ωB97X-D3(BJ) run on the product complex of the gas-phase reaction Si(OCH3)3(CH2CH2CH3) + SiF(OH)(OSiH3)2 → Si(OCH3)2(CH2CH2CH3)(OSiF(OSiH3)2) + CH3OH, singlet; second reactant: a molecular model of a silanol beside a fluoride; surface modeled: silica finished: r_Si–O (bond cleaved in the reaction) = 3.64 Å, Mayer bond order of the Si–O bond broken in the reaction = 0.00, r_H–O (bond cleaved in the reaction) = 2.72 Å, Mayer bond order of the H–O bond broken in the reaction = 0.00, Si–O separation for the bond created by the reaction = 1.62 Å, Mayer bond order for the silicon–oxygen bond established in the course of the reaction = 1.15
HSE06 run on a Ga dangling bond (backed by three N) with added H near the interface of SiO2 on the polar faces of Al0.25Ga0.75N, 0.5 Å into the Al0.25Ga0.75N from interface 1, the metal face, (0001), of Al0.25Ga0.75N against SiO2 (remark: one site in one model; a lower structure may be missing; not checked against measurements) finished: binding energy (positive if bound) relative to interstitial H 4.8 Å into the Al0.25Ga0.75N (Fermi level at the CBM of Al0.25Ga0.75N) = 2.10 eV